Within r2SCAN meta-GGA, Ba2In2O5 [Ima2] (at 300 K) is found to have a frequency below which phonons contribute 50% of κ_L of 41 1/cm and a frequency below which phonons contribute 90% of κ_L of 162 1/cm.
Ba3Fe2TeO9 [P63mc] (at 600 K) was studied in r2SCAN+U, where its frequency below which phonons contribute 50% of κ_L equals 56 1/cm and its frequency below which phonons contribute 90% of κ_L equals 209 1/cm.
YVO4 [I41/amd] (at 600 K) was studied in r2SCAN meta-GGA, where its frequency below which phonons contribute 50% of κ_L equals 82 1/cm and its frequency below which phonons contribute 90% of κ_L equals 277 1/cm.
Within r2SCAN+U, tetragonal Zn3CoAl8O16 [#115] (at 600 K) is found to have a frequency below which phonons contribute 50% of κ_L of 102 1/cm and a frequency below which phonons contribute 90% of κ_L of 330 1/cm.